DFT results

WO₃ (101̄0) surface [No. 185] by r²SCAN+rVV10 -> semilocal ionisation energy 8.62 eV, semilocal electron affinity 6.30 eV [expt.: WO3 (P21/c): electron affinity 6.4 eV]
r-BN (112̄0) surface [No. 160], atoms: as cut by r²SCAN+rVV10 -> semilocal ionisation energy 6.96 eV, semilocal electron affinity 2.30 eV [expt.: BN (cubic, F-43m): electron affinity -0.3 eV]